Simulation summary

DFT-PBEsol run on Sc₂SN [#123] (remark: doubtful: the cell and its end members may not have kept one structure) finished: ScS–ScN mixing energy (Fm3̄m endmembers as reference) = 297.5 meV per atom
DFT (LDA) run on Sc₄S₃N [#221] (remark: doubtful: the cell and its end members may not have kept one structure) finished: ScS–ScN mixing energy (Fm3̄m endmembers as reference) = 208.5 meV per atom